Calculations on Cu2Hg4Al2Te3Se5 (No. 6) with optB88-vdW (remark: doubtful: it includes the strain energy of another functional's geometry) yield an energy of mixing from CuHg2AlTe4 and CuHg2AlSe4 in the Pmn21 structure of 18.47 meV/atom.